Calculated properties

* La3NbS6 (R-3c): r2SCAN+rVV10 highest magnetic moment on any atom 0.93 μB, saturation magnetic polarisation Js 0.00 T, Fermi-level spin polarization magnitude 0.0 %, energy by which FM order is favored over the best competing order -10.2 meV per magnetic atom
* B2 Co3 La1 (P6/mmm): r²SCAN V/N 11.3 Å3/atom